PET-OMAD-S (machine-learned potential) gives Sr3HgF8 in Pm-3m a GH of 20.71 GPa, a VRH Young's modulus of 57.11 GPa, a maximum phonon frequency at Γ (simulation cell) of 343.2 cm^-1, a VRH Poisson's ratio of 0.379, a speed of sound (longitudinal, polycrystalline) of 4.392 km s⁻¹ and a transverse sound velocity vt of the polycrystalline aggregate of 1.939 km s⁻¹.
PET-OMAD-S (machine-learned potential) predicts that trigonal Ga3In3Sc2N8 in P3m1 has a GH of 59.61 GPa, a VRH Young's modulus of 157.6 GPa, an elastic stiffness coefficient c11 of 231.9 GPa, an elastic stiffness coefficient c12 of 109.4 GPa, an elastic stiffness coefficient c13 of 100.0 GPa and an elastic stiffness coefficient c33 of 247.8 GPa.
SevenNet-0+D3(BJ) (machine-learned potential) gives CaAgSeBr in R-3m a GH of 12.89 GPa, a VRH Young's modulus of 33.86 GPa, an elastic stiffness coefficient c11 of 56.28 GPa, an elastic stiffness coefficient c12 of 28.97 GPa, an elastic stiffness coefficient c13 of 21.59 GPa and an elastic stiffness coefficient c33 of 31.93 GPa.
PET-OMAD-S (machine-learned potential) predicts that Nb6PdPt in Pm-3 has a GH of 72.05 GPa, a VRH Young's modulus of 191.6 GPa, a maximum phonon frequency at Γ (simulation cell) of 253.4 cm^-1, a mixing enthalpy with respect to Pm-3n Nb3Pt and Pm-3n Nb3Pd of -1.016 meV atom⁻¹, a VRH Poisson's ratio of 0.330 and a speed of sound (longitudinal, polycrystalline) of 5.185 km s⁻¹.
PET-OMAD-S (machine-learned potential) predicts that rhombohedral BiAlCdTe in R3m has a GH of 17.39 GPa, a VRH Young's modulus of 45.64 GPa, an elastic stiffness coefficient c11 of 66.70 GPa, an elastic stiffness coefficient c12 of 27.73 GPa, an elastic stiffness coefficient c13 of 25.83 GPa and an elastic stiffness coefficient c33 of 73.10 GPa.
SevenNet-0 (machine-learned potential) predicts that NbNi2Ga in P4/mmm has a GH of 37.50 GPa, a VRH Young's modulus of 104.5 GPa, an elastic stiffness coefficient c11 of 187.2 GPa, an elastic stiffness coefficient c12 of 151.0 GPa, an elastic stiffness coefficient c13 of 143.7 GPa and an elastic stiffness coefficient c33 of 211.2 GPa.
PET-OMat-S (machine-learned potential) gives tetragonal ZnHg2MgTe4 in P-4m2 a GH of 14.52 GPa, a VRH Young's modulus of 38.32 GPa, an elastic stiffness coefficient c11 of 59.17 GPa, an elastic stiffness coefficient c12 of 17.43 GPa, an elastic stiffness coefficient c13 of 29.64 GPa and an elastic stiffness coefficient c33 of 46.39 GPa.
PET-OMat-S (machine-learned potential) predicts that tetragonal Sc2Ba3S6 in I4/mmm has a GH of 22.17 GPa, a VRH Young's modulus of 57.62 GPa, an elastic stiffness coefficient c11 of 80.57 GPa, an elastic stiffness coefficient c12 of 42.54 GPa, an elastic stiffness coefficient c13 of 26.77 GPa and an elastic stiffness coefficient c33 of 79.40 GPa.
PET-OMat-S+D3(BJ) (machine-learned potential) gives rhombohedral V2SrBa2O8 in R-3m a GH of 32.21 GPa, a VRH Young's modulus of 84.74 GPa, an elastic stiffness coefficient c11 of 107.4 GPa, an elastic stiffness coefficient c12 of 48.19 GPa, an elastic stiffness coefficient c13 of 56.59 GPa and an elastic stiffness coefficient c33 of 170.6 GPa.
PET-OMat-S (machine-learned potential) predicts that LaIrRh in Imma has a GH of 50.93 GPa, a VRH Young's modulus of 136.8 GPa, a VRH Poisson's ratio of 0.343, a speed of sound (longitudinal, polycrystalline) of 4.123 km s⁻¹, a transverse sound velocity vt of the polycrystalline aggregate of 2.016 km s⁻¹ and a θD from the mean sound velocity of 251.9 K.
HISS predicts that monoclinic Al2Sc2GaN5 in C2 has a GH of 78.87 GPa, a VRH Young's modulus of 207.8 GPa, a maximum phonon frequency at Γ (simulation cell) of 709.4 cm^-1, a mixing enthalpy with respect to I-4 GaAl4N5 and I-4 GaSc4N5 of 48.30 meV atom⁻¹, a VRH Poisson's ratio of 0.318 and a speed of sound (longitudinal, polycrystalline) of 8.656 km s⁻¹.
MEAM (force field) gives monoclinic Ni5V in C2/m a GH of 108.7 GPa, a VRH Young's modulus of 274.6 GPa, a VRH Poisson's ratio of 0.263, a speed of sound (longitudinal, polycrystalline) of 6.432 km s⁻¹, a transverse sound velocity vt of the polycrystalline aggregate of 3.649 km s⁻¹ and a θD from the mean sound velocity of 532.5 K.